Relaxed structures from a DFT study of randomly placed Al vacancies in Ti3Al (P63/mmc); 6.2 per 100 lattice sites, or 25% of the Al sites

They can include metastable forms, forms that only their symmetry keeps from distorting, and reference structures, such as a clean host or a free molecule. Many lattices were held, and may come from another functional. Learned potentials proposed many of the starting structures, and made any amorphous part.

A periodic cell (36 Al and 144 Ti atoms), relaxed in PBEsol with the lattice free:
180
Lattice="-9.052 4.3657 8.958 -6.3888 9.0816 -9.4787 -12.1337 -8.5883 -4.6124" pbc="T T T"
Ti -18.357 1.59 -12.89
Ti -18.811 3.061 -10.651
Ti -16.808 1.014 -10.609
Ti -14.038 1.253 -10.574
Ti -15.629 3.533 -10.648
Al -12.792 3.824 -10.605
Al -15.172 -1.328 -10.542
Al -21.152 1.509 -8.628
Ti -19.973 4.059 -8.391
Ti -17.24 4.229 -8.44
Al -13.044 7.13 -8.379
Ti -10.184 7.321 -8.363
Ti -16.65 -0.601 -8.272
Ti -18.354 1.719 -8.318
Al -15.514 1.98 -8.311
Ti -12.686 2.246 -8.272
Ti -14.326 4.535 -8.348
Ti -11.544 4.779 -8.317
Ti -8.591 5.058 -8.265
Ti -7.426 7.6 -8.33
Ti -15.045 -2.893 -8.214
Ti -13.865 -0.349 -8.24
Al -9.834 2.487 -8.244
Ti -9.092 9.779 -7.28
Al -24.154 2.929 -6.176
Ti -21.34 3.147 -6.221
Ti -22.986 5.503 -6.188
Ti -19.739 0.855 -6.145
Al -18.51 3.42 -6.089
Ti -15.695 3.657 -6.067
Ti -20.103 5.785 -6.138
Ti -17.319 5.98 -6.142
Ti -13.201 8.768 -6.102
Ti -18.051 -1.483 -5.987
Ti -16.845 1.111 -6.001
Ti -14.082 1.375 -5.982
Al -12.855 3.93 -6.034
Ti -9.989 4.237 -6.01
Ti -14.384 6.292 -6.035
Ti -11.598 6.526 -6.031
Al -8.748 6.901 -6.047
Ti -5.865 7.087 -5.995
Ti -16.445 -3.798 -5.922
Ti -13.578 -3.536 -5.863
Al -15.226 -1.227 -5.949
Ti -12.381 -0.982 -5.902
Ti -11.19 1.668 -5.903
Ti -8.331 1.936 -5.927
Ti -7.047 4.515 -5.946
Al -11.988 -5.881 -5.769
Ti -10.785 -3.299 -5.819
Ti -9.574 -0.684 -5.821
Ti -25.644 3.654 -3.927
Ti -22.862 3.89 -3.882
Al -24.513 6.237 -3.941
Ti -21.673 6.526 -3.892
Al -18.804 6.761 -3.86
Ti -17.571 9.343 -3.886
Ti -14.726 9.584 -3.946
Ti -24.049 1.353 -3.841
Al -21.222 1.582 -3.835
Ti -18.405 1.854 -3.755
Ti -20.02 4.153 -3.828
Ti -11.492 4.868 -3.772
Ti -15.964 7.017 -3.812
Ti -11.853 9.808 -3.809
Al -17.932 -3.068 -3.662
Ti -19.6 -0.743 -3.728
Ti -16.718 -0.492 -3.675
Al -15.558 2.107 -3.719
Ti -12.725 2.358 -3.676
Ti -17.247 4.395 -3.75
Ti -14.344 4.671 -3.74
Ti -8.635 5.274 -3.73
Ti -13.086 7.241 -3.719
Ti -10.216 7.478 -3.745
Ti -7.418 7.752 -3.741
Ti -15.122 -2.772 -3.622
Al -12.307 -2.571 -3.568
Ti -13.952 -0.234 -3.644
Ti -11.069 0.016 -3.574
Ti -8.235 0.26 -3.643
Ti -9.768 2.653 -3.645
Ti -6.956 2.839 -3.586
Ti -4.161 3.087 -3.562
Al -5.757 5.46 -3.649
Ti -13.552 -5.199 -3.502
Ti -9.479 -2.311 -3.522
Al -6.608 -2.05 -3.479
Ti -5.34 0.51 -3.49
Ti -10.805 -4.962 -3.418
Ti -7.859 -4.645 -3.445
Ti -20.181 5.905 -1.578
Ti -18.97 8.45 -1.612
Ti -16.028 8.755 -1.602
Ti -10.377 9.198 -1.568
Al -17.728 11.017 -1.634
Ti -14.855 11.286 -1.628
Ti -22.55 0.72 -1.517
Ti -19.765 0.967 -1.465
Ti -21.388 3.273 -1.544
Ti -18.566 3.545 -1.491
Ti -15.724 3.77 -1.462
Ti -17.365 6.163 -1.536
Al -14.531 6.362 -1.471
Ti -13.252 8.981 -1.527
Al -20.933 -1.631 -1.421
Ti -18.103 -1.421 -1.393
Ti -16.902 1.215 -1.433
Ti -14.102 1.501 -1.386
Ti -12.841 4.109 -1.442
Ti -9.949 4.321 -1.374
Ti -7.096 4.578 -1.363
Ti -11.597 6.598 -1.43
Al -8.751 6.873 -1.419
Ti -16.441 -3.693 -1.328
Ti -13.654 -3.435 -1.272
Al -15.285 -1.114 -1.34
Ti -12.459 -0.9 -1.318
Al -9.597 -0.629 -1.269
Ti -11.194 1.76 -1.324
Ti -8.36 1.934 -1.287
Al -5.514 2.21 -1.25
Ti -10.878 -3.181 -1.244
Ti -7.945 -2.916 -1.173
Ti -5.13 -2.657 -1.169
Ti -6.716 -0.371 -1.217
Ti -2.684 2.444 -1.112
Ti -3.783 -0.042 -1.023
Al -14.777 9.719 0.728
Al -21.258 1.717 0.798
Ti -20.03 4.312 0.775
Ti -14.385 4.796 0.85
Ti -15.977 7.14 0.783
Ti -13.197 7.331 0.805
Ti -20.84 -3.17 0.921
Ti -22.442 -0.868 0.852
Ti -19.659 -0.631 0.892
Ti -16.809 -0.365 0.917
Ti -18.412 2.009 0.855
Al -15.643 2.201 0.875
Ti -12.79 2.482 0.917
Ti -11.535 4.97 0.922
Ti -8.618 5.282 0.928
Ti -10.259 7.569 0.854
Ti -16.414 -5.287 0.981
Al -18.005 -2.943 0.952
Ti -15.2 -2.659 1.005
Al -12.369 -2.452 1.02
Ti -14.011 -0.139 0.95
Ti -11.122 0.1 0.969
Ti -8.342 0.316 1.022
Al -9.869 2.7 0.957
Ti -7.004 2.932 1.002
Ti -9.54 -2.217 1.055
Ti -5.402 0.616 1.065
Ti -4.233 3.119 1.065
Ti -13.324 9.087 3.045
Ti -15.721 3.868 3.127
Ti -14.555 6.44 3.101
Ti -19.392 -3.816 3.238
Ti -18.21 -1.293 3.225
Ti -16.955 1.333 3.204
Ti -14.154 1.603 3.2
Ti -11.25 1.805 3.246
Ti -10.045 4.397 3.238
Ti -11.63 6.742 3.173
Al -15.373 -1.004 3.252
Ti -12.511 -0.796 3.271
Al -9.686 -0.536 3.296
Ti -8.419 2.079 3.274
Ti -5.464 2.148 3.333
Ti -12.864 4.209 3.262
Ti -7.066 4.609 3.26
Ti -14.1 -0.039 5.534
Ti -12.801 2.581 5.515
Ti -9.976 2.856 5.551
Ti -7.035 3.049 5.565
Al -11.548 5.177 5.557
Ti -10.14 4.55 7.927

A periodic cell (36 Al and 144 Ti atoms), relaxed in PBEsol with the lattice free:
180
Lattice="0.0007 0.0024 13.7359 11.3198 -9.7763 -0.0012 11.3068 9.7614 0.0024" pbc="T T T"
Ti 11.33 -8.115 1.137
Ti 9.946 -5.717 1.139
Ti 12.722 -5.713 1.141
Ti 12.768 -0.852 1.134
Ti 1.415 -0.805 1.149
Ti 15.532 -0.845 1.131
Al 2.826 1.637 1.148
Al 14.135 1.605 1.15
Ti 7.039 4.047 1.146
Ti 9.892 4.059 1.146
Ti 12.697 4.054 1.146
Ti 14.133 6.524 1.148
Ti 7.055 -5.716 1.153
Ti 15.581 -5.729 1.163
Al 5.655 -3.253 1.154
Ti 8.489 -3.255 1.155
Al 11.323 -3.264 1.151
Al 16.97 -3.275 1.154
Ti 14.145 -3.245 1.152
Ti 4.233 -0.809 1.165
Ti 7.087 -0.824 1.159
Ti 9.894 -0.822 1.159
Ti 18.398 -0.843 1.167
Ti 21.175 -0.845 1.153
Al 8.468 1.63 1.152
Ti 11.302 1.631 1.152
Ti 16.968 1.617 1.151
Al 19.811 1.615 1.152
Ti 5.646 1.665 1.153
Ti 15.582 4.043 1.156
Ti 8.477 6.532 1.16
Al 11.298 6.515 1.152
Ti 14.136 -6.551 3.44
Ti 8.471 -6.526 3.448
Ti 7.042 -4.067 3.433
Ti 9.931 -4.03 3.45
Al 2.839 -1.603 3.435
Al 8.482 -1.625 3.439
Al 19.785 -1.648 3.446
Ti 7.078 0.825 3.441
Ti 18.417 0.82 3.446
Ti 21.195 0.812 3.441
Al 11.298 3.24 3.441
Al 16.966 3.243 3.445
Ti 9.911 5.698 3.439
Ti 12.71 5.715 3.444
Ti 15.576 5.705 3.438
Ti 11.306 8.139 3.436
Ti 12.683 -4.085 3.454
Ti 15.584 -4.114 3.47
Ti 11.319 -1.672 3.453
Ti 16.958 -1.702 3.454
Ti 5.66 -1.65 3.469
Ti 9.824 0.848 3.461
Ti 12.723 0.813 3.456
Ti 15.536 0.81 3.463
Ti 1.484 0.855 3.454
Ti 4.191 0.872 3.465
Ti 8.478 3.216 3.45
Ti 14.14 3.211 3.456
Ti 7.032 5.69 3.46
Ti 11.302 -8.099 5.728
Ti 15.624 -5.776 5.721
Ti 7.055 -5.738 5.722
Ti 9.943 -5.721 5.731
Ti 12.721 -5.717 5.748
Al 11.328 -3.273 5.728
Ti 14.148 -3.288 5.714
Al 16.959 -3.303 5.731
Ti 8.48 -3.223 5.736
Ti 9.909 -0.876 5.728
Ti 12.772 -0.858 5.745
Ti 1.432 -0.843 5.723
Ti 7.154 -0.752 5.727
Ti 18.376 -0.843 5.731
Ti 21.197 -0.831 5.73
Ti 4.186 -0.749 5.726
Ti 5.674 1.649 5.708
Ti 11.345 1.629 5.736
Al 14.147 1.596 5.728
Al 19.806 1.625 5.731
Ti 16.97 1.656 5.731
Ti 9.912 4.044 5.736
Ti 12.712 4.046 5.731
Ti 15.59 4.02 5.737
Ti 8.469 6.491 5.737
Al 11.316 6.505 5.729
Ti 14.163 6.561 5.739
Ti 15.531 -0.871 5.75
Ti 6.996 4.015 5.753
Ti 8.513 -6.523 8.003
Al 11.327 -6.507 8.006
Ti 14.129 -6.521 8.01
Ti 9.937 -4.053 7.997
Ti 12.702 -4.061 7.982
Ti 15.577 -4.068 7.988
Ti 7.037 -4.045 8.009
Ti 5.662 -1.678 7.966
Ti 11.301 -1.653 7.984
Ti 16.986 -1.683 8.009
Al 2.838 -1.609 8.006
Al 8.484 -1.627 8.004
Al 19.797 -1.648 8.008
Ti 7.08 0.849 7.993
Ti 9.832 0.829 7.995
Ti 12.756 0.809 8.012
Ti 15.515 0.809 8.004
Ti 18.419 0.804 8.013
Ti 21.207 0.814 8.019
Ti 1.477 0.857 7.988
Ti 4.231 0.862 7.983
Ti 8.509 3.231 8.024
Al 11.314 3.244 8.009
Ti 14.133 3.197 8.006
Ti 7.039 5.697 8.01
Ti 9.929 5.707 8.013
Ti 12.723 5.711 7.997
Ti 15.569 5.726 8.021
Ti 11.307 8.116 8.011
Ti 11.332 -8.115 10.29
Ti 7.05 -5.72 10.295
Ti 9.929 -5.729 10.287
Ti 12.721 -5.706 10.275
Ti 15.578 -5.713 10.293
Al 5.658 -3.261 10.287
Al 16.971 -3.268 10.296
Ti 8.456 -3.244 10.274
Ti 14.172 -3.231 10.296
Ti 12.776 -0.86 10.292
Ti 15.511 -0.854 10.29
Ti 21.163 -0.852 10.305
Ti 1.432 -0.812 10.292
Ti 4.222 -0.813 10.269
Ti 7.104 -0.824 10.271
Ti 9.891 -0.83 10.277
Ti 18.42 -0.842 10.293
Al 2.832 1.638 10.291
Al 8.48 1.629 10.293
Ti 11.308 1.638 10.285
Al 14.143 1.606 10.301
Ti 16.971 1.619 10.305
Al 19.803 1.613 10.296
Ti 5.655 1.666 10.288
Ti 9.915 4.045 10.298
Ti 12.712 4.026 10.286
Ti 15.585 4.037 10.287
Ti 7.052 4.059 10.304
Ti 8.449 6.544 10.285
Ti 14.168 6.532 10.279
Ti 8.498 -6.537 12.582
Al 11.322 -6.507 12.587
Ti 14.15 -6.53 12.59
Ti 7.052 -4.062 12.581
Ti 9.933 -4.055 12.599
Ti 12.707 -4.055 12.614
Ti 15.58 -4.065 12.587
Ti 5.651 -1.662 12.58
Ti 16.945 -1.663 12.589
Al 2.822 -1.626 12.587
Al 8.495 -1.634 12.586
Ti 11.326 -1.649 12.612
Al 14.14 -1.646 12.588
Ti 1.426 0.826 12.588
Ti 4.232 0.836 12.59
Ti 7.07 0.833 12.587
Ti 9.858 0.829 12.585
Ti 12.734 0.806 12.578
Ti 15.541 0.799 12.583
Ti 18.422 0.833 12.591
Ti 21.206 0.829 12.584
Ti 14.141 3.242 12.581
Al 16.972 3.234 12.584
Al 5.652 3.27 12.589
Ti 8.47 3.254 12.587
Al 11.306 3.26 12.589
Ti 7.052 5.708 12.585
Ti 9.949 5.723 12.584
Ti 12.662 5.731 12.577
Ti 15.565 5.687 12.581
Ti 11.326 8.101 12.602
